Calculated properties

* Nb<sub>5</sub>Hf (C2/m, no. 12), uniaxial [100] strain of -1.5%: r2SCAN (remark: without LO-TO splitting) highest-frequency Γ mode without LO–TO splitting 197 cm^-1
* CsCu<sub>2</sub>BiCl<sub>6</sub> (R-3, no. 148), uniaxial [0001] strain of -3%: r2SCAN (remark: without LO-TO splitting) highest-frequency Γ mode without LO–TO splitting 273 cm^-1
* WRu4Al3 (I4/mmm), -2.25% uniaxial strain along [100]: r2SCAN (remark: without LO-TO splitting) highest-frequency Γ mode without LO–TO splitting 375 cm^-1
* ZnHfN<sub>2</sub> (R-3m, no. 166): HSE06 (remark: without LO-TO splitting) highest-frequency Γ mode without LO–TO splitting 659 cm^-1